Within r2SCAN+rVV10, monoclinic (P21/c) HfO2 with Y on 6.25% of the cation sites and compensating vacancies on 1.56% of the O sites, with the dopants filling adjacent cation planes in turn, normal to the polar phase's b axis (stress-free, Hf30Y2O63 cell) (remark: not checked against measurements) is found to have a mean optical dielectric constant of 4.52.
Within hybrid DFT (HSE06), Na-doped m-HfO2 (P21/c), 6.25 cat% Na, with 4.69% compensating O vacancies (σ = 0, single SQS configuration, Hf30Na2O61) (remark: not checked against measurements) is found to have a mean optical dielectric constant of 4.09.
Hf0.75Zr0.25O2 (polar orthorhombic Pca2₁) doped with Mg on 3.12% of the cation sublattice and charge-balanced by vacancies on 1.56% of O sites (σ = 0, single SQS configuration, Hf23Zr8MgO63) was studied in DFT (LDA) (remark: not checked against measurements), where its mean optical dielectric constant equals 5.17.
the tetragonal polymorph of HfO2 (P42/nmc) with 9.38% of its cation sites taken by Al and 9.38% by V (σ = 0, single SQS configuration, Hf26Al3V3O64) was studied in DFT-PBEsol (remark: not checked against measurements; the tetragonal cell is distorted, and is tetragonal only on average), where its mean optical dielectric constant equals 5.25.
tetragonal (P42/nmc) ZrO2 with C on 1.56% of the anion sites and compensating vacancies on 1.56% of the O sites (stress-free, Zr32CO62 cell) was studied in DFT-PBEsol (remark: not checked against measurements), where its mean optical dielectric constant equals 5.75.
Within DFT-PBEsol, Ga-doped m-Hf0.25Zr0.75O2 (P21/c), 6.25 cat% Ga, with 1.56% compensating O vacancies (σ = 0, single SQS configuration, Zr23Hf7Ga2O63) (remark: not checked against measurements) is found to have a mean optical dielectric constant of 5.15.